First-principles data

r²SCAN gives polar orthorhombic (Pca21) ZrO2 with Sc on 12.5% of the cation sites and compensating vacancies on 3.12% of the O sites ((001) film at -2% biaxial strain, one quasi-random Zr28Sc4O62 cell, uniform polarization reversal through the tetragonal structure) (remark: the same calculation in r2SCAN+rVV10 missed its lab check; the polar phase is strongly distorted; real films switch at far lower fields) an intrinsic E_c from the steepest slope of the path (forward) of 6.8 MV/cm and a theoretical intrinsic coercivity from the steepest slope of the polarization-reversal path, backward of 5.6 MV/cm.